hybrid DFT (HSE06) predicts that a silicon–silicon defect pair (Si_Hf–Si_Hf) in baddeleyite-type HfO2 has a pair binding energy (Fermi level at the host's own trapped hole's level, positive if bound) of 0.32 eV, a pair binding energy (EF at midgap, positive if bound) of 0.69 eV and a pair binding energy (neutral pair from neutral constituents, positive if bound) of 0.69 eV.